Computed values

Compound; Space group; System; Theory; Remark; Result
Co2Si; Fm-3m; on the lattice of Ir2Si; HSE06 hybrid DFT; -; "D(E) averaged from about 0.2 eV below to about 0.2 eV above EF 0.500 states/eV per atom; spin polarization around the Fermi energy -33.17 %; largest atomic spin magnetic moment 1.798 μB"
Ag2MgSiS4; P-42m; -; DFT (PBEsol); -; "direction-averaged hole mass mh (harmonic mean) 1.146 m_e; Hill-averaged shear modulus GH 18.56 GPa; Young's modulus E in the Hill approximation 51.02 GPa; elastic stiffness coefficient c11 84.28 GPa; elastic stiffness coefficient c12 60.68 GPa"
LaIr3Zn2; P6/mmm; -; WC; -; calculated VBM–CBM gap 0.00 eV
Cu3Rh2; R-3m; -; DFT-LDA; -; net magnetic moment μ 0.00 Bohr magnetons per atom
CoIrSc2; Fm-3m; -; DFT (PBEsol); -; atomic volume 15.5 Å³ per atom
CsHSe; Pm; -; AK13; -; average electron effective mass 0.61 m_e
Cu2BiYO4; P-6m2; 2 + 2 superlattice; DFT (PBEsol); -; atomic volume 16.0 Å³ per atom
TcRb2CsO4; I-4; -; HISS; -; "elastic stiffness coefficient c33 24.25 GPa; elastic stiffness coefficient c44 10.12 GPa; Poisson's ratio (Voigt–Reuss–Hill average) 0.352; polycrystalline P-wave velocity 3.067 km s⁻¹; polycrystalline shear wave velocity 1.465 km s⁻¹; Debye temperature ΘD from the average sound velocity 173.2 K"
Nb2Ta; Cmmm; -; r2SCAN+D3(BJ); -; calculated VBM–CBM gap 0.00 eV
Ni4PtZr; F-43m; at 7.5 GPa; r2SCAN meta-GGA; without LO-TO splitting; maximum zone-center phonon frequency (no LO-TO splitting) 401 cm-1
Ta6Cu3Ag; Amm2; -; HSE06 hybrid DFT; -; atomic volume 16.2 Å³ per atom
MoTa2Ti; Immm; -; DFT (PBEsol); -; atomic volume 16.7 Å³ per atom